DFT results

- YLaO2BrI [Imm2]: r2SCAN+D3(BJ)-ATM formation energy -3.28 eV per atom
- HgCa4O5 [I4/m]: LAK theoretical band gap 1.58 eV